| crystal | symmetry | system | functional | remark | highest Γ-point phonon frequency [cm^-1] |
|---|---|---|---|---|---|
| Nb₂AlN | #166 | - | PBEsol | without LO-TO splitting | 598 |
| InTiF₅ | #44 | - | r2SCAN | without LO-TO splitting | 599 |
| InAl₂GaBAs₅ | #8 | +1% biaxial strain in the (001) plane | PBEsol | without LO-TO splitting | 584 |
| gamma-TiAl | P4/mmm | -2% uniaxial strain along [001] | optB88-vdW | without LO-TO splitting | 304 |
| CdRhPdZn | #216 | - | PET-OMAD-S (machine-learned potential) | without LO-TO splitting | 203 |
| ordered Zn₀.₂₅Hg₀.₇₅S | #38 | - | Stillinger-Weber (force field) | without LO-TO splitting | 416 |
| MoPd₃ | #139 | - | EAM (force field) | without LO-TO splitting | 202 |
| HgZn₄S₂Se₃ | #160 | - | MACE-MPA-0 (machine-learned potential) | without LO-TO splitting | 302 |
| CoAgTe₄ | #10 | at 1.5 GPa | r2SCAN | without LO-TO splitting | 242 |
| CGe₃Si | #44 | - | r2SCAN | without LO-TO splitting | 577 |
| MnGa | #198 | at 15 GPa | PBEsol | without LO-TO splitting | 355 |
| delafossite ScCuO₂ | #166 | - | optB88-vdW | without LO-TO splitting | 671 |